crystal & space group & case & functional & remark & result \\
\hline
FrAgF5 & C2/m & (100) surface, 13.3 Å film & r2SCAN & - & N(E) within ~0.2 eV of E$_F$ 0.069 states/eV per atom \\
Nb4Cr4Sn & Imm2 & - & r2SCAN & - & theoretical energy gap 0.00 eV \\
Mn3N & - & (11-20) film, about 8 Å thick, with Re for the outermost Mn & PBEsol & - & work function φ 4.68 eV \\
CaAuZn$_2$ & - & (010)-cut slab, roughly 10 angstroms thick, using the ordered phase's crystallographic axes, outermost calcium atoms replaced by magnesium & PBEsol & - & work function φ 3.79 eV \\
tetragonal Fe$_3$Ni & No. 139 & - & PBEsol+DMFT & - & long-time d-shell moment in the paramagnet (maximum over sites) 1.526 μB; largest instantaneous d-shell magnetic moment 2.261 μB \\
trigonal Ga$_2$AlNAs$_2$ & No. 156 & - & SCAN & doubtful: it includes the strain energy of another functional's geometry & formation energy -0.25 eV/atom \\
tetragonal RaAgSF & No. 129 & - & PET-MAD-S 1.6 (machine-learned potential) & - & formation energy -2.21 eV/atom \\
(100)-oriented tetragonal HfTi$_3$P$_2$ surface & No. 107 & 5.4 Å thick layer & r²SCAN+SOC & doubtful: it includes the strain energy of another functional's geometry & surface energy 2.09 J/m2 \\
rhombohedral KClF$_6$ & No. 148 & Br replacing Cl (Br$_{\mathrm{Cl}}$), 1 in every 4 substituted & r2SCAN & - & theoretical largest energy gap near the Fermi level 3.526 eV; theoretical highest occupied to lowest unoccupied eigenvalue gap 3.526 eV \\
orthorhombic GeAl$_2$O$_4$ & No. 40 & Si replacing Al (Si$_{\mathrm{Al}}$), 1 in every 12 substituted & LDA & - & cell spin magnetic moment 1 μB; largest local magnetic moment (spin contribution) 0.585 μB \\
Mo3S2Se3Te & Cm & sheet, 1 layer & rVV10 & - & electron effective mass m* 0.60 mₑ \\
tetragonal Ti$_4$Ru$_2$NiAl$_9$ & No. 99 & neutral Ru vacancy defect (Vac$_{\mathrm{Ru}}$) (site 1 of 2), simulation box of 32 atoms & r2SCAN & - & mean outward relaxation of the nearest neighbours around the defect 0.020 Å; maximum host-atom displacement 0.069 Å \\
Ti3Ru3Ni2Al2 & Amm2 & (010) surface, 4.1 Å film & PET-OMat-S (machine-learned potential) & - & surface energy 2.01 J/m2 \\
monoclinic RhCo$_4$Pt$_3$ & No. 12 & - & WC & - & N(E) within ~0.2 eV of E$_F$ 0.977 states/eV per atom; spin polarization near the Fermi level -42.25 %; largest local magnetic moment (spin contribution) 1.869 μB \\
rhombohedral Y$_5$Sc$_3$P$_8$ & No. 166 & - & r2SCAN & - & formation energy -1.79 eV/atom \\
orthorhombic silver tricyanomethanide & No. 46 & Ge replacing N (Ge$_{\mathrm{N}}$) (site 1 of 2), 1 in every 12 substituted & rVV10 & - & cell spin magnetic moment 1 μB; largest local magnetic moment (spin contribution) 0.066 μB \\